trigonal In<sub>2</sub>AlAs<sub>2</sub>Sb (space group P3m1) was studied in MS2 (remark: doubtful: it includes the strain energy of another functional's geometry), where its energy of formation equals -0.24 eV per atom.
Within DFT (PBE), 4H-SiC (space group P63mc) (remark: doubtful: it includes the strain energy of another functional's geometry) is found to have an energy of formation of -0.27 eV per atom. As measured, SiC (P63mc) has a formation enthalpy of -66.6 kJ/mol (4H).
Within DFT (r2SCAN), cubic sodium thioantimonate (space group I-43m) is found to have an energy of formation of -0.95 eV per atom.
Within PBE+D3(BJ), monoclinic Hf<sub>2</sub>ZrSe<sub>3</sub>Te<sub>3</sub> (space group Cm) is found to have an energy of formation of -1.08 eV per atom.
Within MACE-MPA-0 (machine-learned potential), CuAl2-type Zr<sub>2</sub>Rh is found to have an energy of formation of -0.58 eV per atom.
Within BLYP, orthorhombic Ta<sub>2</sub>NbCN<sub>2</sub> (space group Amm2) (remark: doubtful: it includes the strain energy of another functional's geometry) is found to have an energy of formation of -0.98 eV per atom.
Ba3ZrSn2O9 (space group P-3m1) was studied in LAK (remark: doubtful: it includes the strain energy of another functional's geometry), where its energy of formation equals -2.94 eV per atom.
monoclinic ordered In<sub>0.75</sub>Al<sub>0.125</sub>Ga<sub>0.125</sub>N (space group Cm) was studied in DFT (PBE) (remark: doubtful: it includes the strain energy of another functional's geometry), where its energy of formation equals 0.03 eV per atom.
Within MACE-MPA-0 (machine-learned potential), rhombohedral FePt<sub>2</sub>Ni<sub>2</sub> (space group R-3m) is found to have an energy of formation of -0.05 eV per atom.
Within RPBE, orthorhombic ordered Sn<sub>0.5</sub>Ge<sub>0.25</sub>Si<sub>0.25</sub>O<sub>2</sub> (space group Cmm2) is found to have an energy of formation of -1.50 eV per atom.
Within PBE+D3, α-cristobalite silica (space group P4<sub>1</sub>2<sub>1</sub>2) is found to have an energy of formation of -2.73 eV per atom. As measured, it has a formation enthalpy of -909.5 kJ/mol, or -3.142 eV/atom (α-cristobalite, 298 K).
AgCu (space group R-3m) was studied in DFT (PBEsol), where its energy of formation equals 0.12 eV per atom.
trigonal ordered NbW<sub>0.5</sub>Mo<sub>0.5</sub>S<sub>4</sub> (space group P3m1) was studied in PBE+D3(BJ), where its energy of formation equals -1.07 eV per atom.
Within SevenNet-l3i5 (machine-learned potential), rhombohedral ordered Ga<sub>0.5</sub>Al<sub>0.5</sub>ScO<sub>3</sub> (space group R3) is found to have an energy of formation of -2.93 eV per atom.
Within DFT (r2SCAN), tetragonal ordered AcOBr<sub>0.25</sub>Cl<sub>0.75</sub> (space group I4mm) is found to have an energy of formation of -3.48 eV per atom.
tetragonal CuAuSn (space group I4/mmm) was studied in DFT (r2SCAN) (remark: doubtful: it includes the strain energy of another functional's geometry), where its energy of formation equals -0.06 eV per atom.
Within DFT (PBEsol), matlockite (PbFCl) (space group P4/nmm) is found to have an energy of formation of -1.82 eV per atom. In experiments on it, the formation enthalpy is -534 kJ/mol (tetragonal).
Ga2AlInO6 (space group R3) was studied in AM05 (remark: doubtful: it includes the strain energy of another functional's geometry), where its energy of formation equals -2.05 eV per atom.
Within DFT (PBEsol), Mg4Zn2S3Te3 (space group Cm) is found to have an energy of formation of -0.88 eV per atom.
Within DFT (PBEsol), Zn4Te3Se (space group P-43m) is found to have an energy of formation of -0.45 eV per atom.
Within revPBE, rhombohedral ordered PdSi<sub>0.25</sub>Ge<sub>0.75</sub> (space group R3) (remark: doubtful: it includes the strain energy of another functional's geometry) is found to have an energy of formation of -0.33 eV per atom.
Within PBE+D3(BJ), triclinic Hf<sub>2</sub>ZrPtS<sub>8</sub> (space group P-1) is found to have an energy of formation of -1.30 eV per atom.
Within DFT (PBEsol), a sheet of Al5InTe3Se3 is found to have an energy of formation of -0.44 eV per atom.
Within MACE-MPA-0 (machine-learned potential), AlGaZnO4 (space group Imma) is found to have an energy of formation of -2.35 eV per atom.